crystal & space group & case & method & remark & result \\
\hline
Ti3VGa2N2 & P3m1 & (0001) surface & the study of adsorption in HSE06+D4 (starting from r2SCAN's structures) & - & adsorption energy ΔE_H calculated with HSE06+D4 -1.58 eV \\
(010) Ag$_{3}$AuCd surface & P2$_{1}$/m & - & the study of adsorption in HSE06+D4 (starting from r2SCAN's structures) & - & adsorption energy ΔE_H calculated with HSE06+D4 0.03 eV; adsorption energy ΔE_Cl calculated with HSE06+D4 -0.95 eV; ΔE_H* − ΔE_Cl* at the HSE06-D4 level 0.98 eV \\
(112) ScRh$_{3}$P surface & I4mm & - & the study of adsorption in HSE06+D4 (starting from r2SCAN's structures) & on one of two sides that nearly tie & adsorption energy ΔE_H calculated with HSE06+D4 -0.95 eV \\
(110) pyrochlore gadolinium ruthenate surface & - & - & the study of adsorption in HSE06+D4 (starting from r2SCAN's structures) & - & adsorption energy ΔE_H calculated with HSE06+D4 -1.38 eV \\
(31$\bar{1}$) Zr$_{4}$Ga$_{2}$S surface & C2/m & - & the study of adsorption in HSE06+D4 (starting from r2SCAN's structures) & - & adsorption energy ΔE_H calculated with HSE06+D4 -1.45 eV \\
(001) TiWCu surface & P4/nmm & - & the study of adsorption in HSE06+D4 (starting from r2SCAN's structures) & - & adsorption energy ΔE_H calculated with HSE06+D4 -0.96 eV; adsorption energy ΔE_N calculated with HSE06+D4 -4.13 eV; ΔE_H* − ΔE_N* at the HSE06-D4 level 3.16 eV \\
(001) FeC$_{3}$O$_{3}$S surface & P$\bar{1}$ & - & the study of adsorption in HSE06+D4 (starting from r2SCAN+rVV10's structures) & - & adsorption energy ΔE_H calculated with HSE06+D4 0.52 eV \\
(0001) Hf$_{2}$Zn$_{3}$Al surface & R$\bar{3}$m & - & the study of adsorption in HSE06+D4 (starting from r2SCAN's structures) & - & adsorption energy ΔE_H calculated with HSE06+D4 -0.86 eV \\
(001) Zr$_{3}$Te surface & I$\bar{4}$ & - & the study of adsorption in HSE06+D4 (starting from r2SCAN's structures) & - & adsorption energy ΔE_H calculated with HSE06+D4 -1.12 eV \\
(100) Ti$_{3}$TaN$_{4}$ surface & Pm$\bar{3}$m & - & the study of adsorption in HSE06+D4 (starting from r2SCAN's structures) & - & adsorption energy ΔE_H calculated with HSE06+D4 -0.48 eV; OH adsorption energy (HSE06+D4) -1.39 eV; E$_{ads}$(H) − E$_{ads}$(OH) (HSE06+D4) 0.91 eV \\
(010) ScTe$_{5}$ surface & Cmcm & - & the study of adsorption in HSE06+D4 (starting from r2SCAN+rVV10's structures) & - & adsorption energy ΔE_H calculated with HSE06+D4 0.43 eV \\
(10$\bar{1}$0) Ti$_{2}$GeC MAX phase surface & - & - & the study of adsorption in HSE06+D4 (starting from r2SCAN's structures) & - & adsorption energy ΔE_H calculated with HSE06+D4 -0.01 eV \\
(100) rock-salt nickel(II) oxide surface & - & slab: large & the study of adsorption in HSE06+D4 (starting from r2SCAN's structures) & - & adsorption energy ΔE_H calculated with HSE06+D4 1.07 eV \\
(112) CuAu-ordered Ga$_{2}$AsP surface & - & - & the study of adsorption in HSE06+D4 (starting from r2SCAN's structures) & - & adsorption energy ΔE_H calculated with HSE06+D4 0.41 eV \\
(01$\bar{1}$1) Rh$_{2}$AlSi$_{2}$ surface & P$\bar{3}$m1 & - & the study of adsorption in HSE06+D4 (starting from r2SCAN's structures) & - & adsorption energy ΔE_H calculated with HSE06+D4 -0.29 eV; CO adsorption energy (HSE06+D4) -1.05 eV; E$_{ads}$(H) − E$_{ads}$(CO) (HSE06+D4) 0.76 eV \\
(101) Cu$_{2}$PSe$_{3}$ surface & Imm2 & - & the study of adsorption in HSE06+D4 (starting from r2SCAN's structures) & - & adsorption energy ΔE_H calculated with HSE06+D4 -0.84 eV \\
Nb2C & Pnma & (011) surface & the study of adsorption in HSE06+D4 (starting from r2SCAN's structures) & - & adsorption energy ΔE_H calculated with HSE06+D4 -1.44 eV \\
Pb2O3 & P21/c & (100) surface & the study of adsorption in HSE06+D4 (starting from r2SCAN+rVV10's structures) & - & adsorption energy ΔE_H calculated with HSE06+D4 -1.02 eV \\
Ni$_2$NdSb$_2$(100) & P4/nmm & - & the study of adsorption in HSE06+D4 (starting from r2SCAN's structures) & - & adsorption energy ΔE_H calculated with HSE06+D4 -0.86 eV; adsorption energy ΔE_Cl calculated with HSE06+D4 -2.52 eV; ΔE_H* − ΔE_Cl* at the HSE06-D4 level 1.66 eV \\
(010) Ag$_{2}$SbSe$_{3}$ surface & Pnma & - & the study of adsorption in HSE06+D4 (starting from r2SCAN+rVV10's structures) & - & adsorption energy ΔE_H calculated with HSE06+D4 -0.19 eV \\
(10$\bar{1}$0) NiCuSb$_{2}$ surface & P$\bar{3}$m1 & - & the study of adsorption in HSE06+D4 (starting from r2SCAN's structures) & - & adsorption energy ΔE_H calculated with HSE06+D4 0.04 eV; CO adsorption energy (HSE06+D4) -0.73 eV; E$_{ads}$(H) − E$_{ads}$(CO) (HSE06+D4) 0.77 eV \\
Rh3Ir & Pm-3m & (111) surface & the study of adsorption in HSE06+D4 (starting from r2SCAN's structures) & - & adsorption energy ΔE_H calculated with HSE06+D4 -0.813 eV \\
(10$\bar{1}$0) AlTi$_{2}$V$_{2}$N$_{3}$ surface & P6$_{3}$/mmc & - & the study of adsorption in HSE06+D4 (starting from r2SCAN's structures) & - & adsorption energy ΔE_H calculated with HSE06+D4 -0.75 eV; adsorption energy ΔE_Cl calculated with HSE06+D4 -1.92 eV; ΔE_H* − ΔE_Cl* at the HSE06-D4 level 1.17 eV \\
(001) LaSnO surface & P4/nmm & slab: large & the study of adsorption in HSE06+D4 (starting from r2SCAN+rVV10's structures) & - & adsorption energy ΔE_H calculated with HSE06+D4 -1.03 eV \\
(201) ZrRhCu$_{2}$ surface & Pmmn & - & the study of adsorption in HSE06+D4 (starting from r2SCAN's structures) & - & adsorption energy ΔE_H calculated with HSE06+D4 -0.954 eV \\
(110) Ga$_{2}$SiS surface & I$\bar{4}$2d & - & the study of adsorption in HSE06+D4 (starting from r2SCAN's structures) & - & adsorption energy ΔE_H calculated with HSE06+D4 -0.16 eV \\
(110) chalcopyrite MgSnAs$_{2}$ surface & I$\bar{4}$2d & - & the study of adsorption in HSE06+D4 (starting from r2SCAN+rVV10's structures) & - & adsorption energy ΔE_H calculated with HSE06+D4 -0.12 eV \\
(201) Lu$_{2}$Ag$_{2}$Sn surface & P4/mbm & - & the study of adsorption in HSE06+D4 (starting from r2SCAN's structures) & - & adsorption energy ΔE_H calculated with HSE06+D4 -0.87 eV; adsorption energy ΔE_N calculated with HSE06+D4 -1.54 eV; ΔE_H* − ΔE_N* at the HSE06-D4 level 0.67 eV \\
Cu2ZnSiS4 & Pmn21 & (010) surface & the study of adsorption in HSE06+D4 (starting from r2SCAN's structures) & - & adsorption energy ΔE_H calculated with HSE06+D4 1.50 eV \\
(110) KPd$_{4}$Sn$_{2}$ surface & I4/mcm & - & the study of adsorption in HSE06+D4 (starting from r2SCAN's structures) & - & adsorption energy ΔE_H calculated with HSE06+D4 -0.97 eV; CO adsorption energy (HSE06+D4) -2.09 eV; E$_{ads}$(H) − E$_{ads}$(CO) (HSE06+D4) 1.12 eV \\
Ge2SeS & Pmc21 & (010) surface & the study of adsorption in HSE06+D4 (starting from r2SCAN+rVV10's structures) & at this coverage & adsorption energy ΔE_H calculated with HSE06+D4 1.15 eV \\
(001) AgAuSnTe$_{3}$ surface & P2$_{1}$/m & - & the study of adsorption in HSE06+D4 (starting from r2SCAN+rVV10's structures) & on one of two sides that nearly tie & adsorption energy ΔE_H calculated with HSE06+D4 -0.05 eV; CO adsorption energy (HSE06+D4) -0.16 eV; E$_{ads}$(H) − E$_{ads}$(CO) (HSE06+D4) 0.11 eV \\